Calculated properties

formula  case  method  remark  result
transition state for the gas-phase addition reaction RuOF4 + HCl → Ru(OH)ClF4  triplet path  ωB97X-D3(BJ)  spin-contaminated  magnitude of the imaginary frequency 962 cm-1; total Hirshfeld charge on the first reactant's atoms -0.10 e; net spin population on the first reactant's atoms 1.99
bare W(110) versus amorphous Si3N4 with 4.3 NH2 and 4.3 NH per nm²  initial uptake of HfCl4 after the inhibitor 1,3-diisopropylimidazol-2-ylidene (100 Pa; a layer with a one-molecule gap in each cell wherever it stays), precursor at 10 Pa  transition-state theory on optB88-vdW//r2SCAN+rVV10 (no better than guessing on published processes)  r2SCAN+rVV10 missed its lab check on sticking probabilities; first steps on ideal surfaces, not a film's selectivity; one patch of a glass that a learned potential made; the slab has a lower form; this approach missed its lab check on selectivity; uptake on Si3N4 may be too high; uptake on W(110) may be too high  log10 of the uptake rate on W(110) over that on Si3N4 (150 °C) 0.0; log10 of the uptake rate on W(110) over that on Si3N4 (250 °C) 0.0; log10 of the uptake rate on W(110) over that on Si3N4 (350 °C) 0.0
W (110), bare  (cyclopentadienyl)tris(dimethylamido)hafnium adsorbed on a full inhibitor layer of pyrrole (bound by pyrrole → C4H4N* + ½ H2; 4.7 per nm²), less one molecule per cell,, 1.48 nm² cell  transition-state theory on optB88-vdW//r2SCAN+rVV10  not checked against measurements; with estimated vibrations  Arrhenius activation energy of molecular desorption (250 °C) 1.21 eV; log10 of the rate constant of molecular desorption in s⁻¹ (150 °C) 4.7; log10 of the rate constant of molecular desorption in s⁻¹ (250 °C) 7.5; log10 of the rate constant of molecular desorption in s⁻¹ (350 °C) 9.3
HBr(ads) on clean Co(0001)  coverage 1.19 per nm², intact  r2SCAN+rVV10  this method missed its lab check; at best metastable, as a reacted form is lower in r2SCAN+rVV10  adsorption energy (negative if bound) -0.37 eV